DFT results

H interstitial near Si3N4 on both polar faces of Al0.25Ga0.75N, 0.1 Å deep in a-Si3N4 from interface 2 with the (000-1) N face of Al0.25Ga0.75N, coordination 1 N (q = +1), 1 Si (q = -1) / HSE06 hybrid DFT (remark: one site in one model; a metastable level; the H stays a proton, with its electrons on the stack's own atoms; this method missed its lab check) / E_t − E_v (+1/0), Al0.25Ga0.75N 3.69 eV / trap depth below the Al0.25Ga0.75N conduction band edge, +1/0 transition 0.03 eV / +1/0 trap level above the valence band edge of amorphous Si3N4 3.19 eV / depth of the (+1/0) defect level below the conduction band edge of amorphous Si3N4 1.25 eV / E_t − E_v (0/-1), Al0.25Ga0.75N 2.68 eV / trap depth below the Al0.25Ga0.75N conduction band edge, 0/-1 transition 1.04 eV
nitrogen dangling bond with two Ga neighbours and one Al neighbour plus an added F atom, near the interface of SiO2 grown on the polar faces of Al0.25Ga0.75N, at a depth of 1.1 Å in Al0.25Ga0.75N, measured from interface 2 between its N face (000-1) and SiO2 / HISS (remark: one site in one model; a lower structure may be missing; the passivant doesn't stay bonded at the defect; the defect moves or rebonds away from this site; the same calculation in HSE06 missed its lab check) / E_t − E_v (0/-1), Al0.25Ga0.75N 2.43 eV / E_t − E_v (-1/-2), Al0.25Ga0.75N 2.79 eV
Si on Ga's site with added H near the interface of Al2O3 on Al0.25Ga0.75N(0001), at a depth of 3.4 Å in Al0.25Ga0.75N, measured from interface 1 between its Ga face (0001) and Al2O3 / HISS (remark: one site in one model; a metastable level in HSE06; the passivant doesn't stay bonded at the defect; the same calculation in HSE06 missed its lab check) / E_t − E_v (+2/+1), Al0.25Ga0.75N 3.51 eV / E_t − E_v (+1/0), Al0.25Ga0.75N 2.76 eV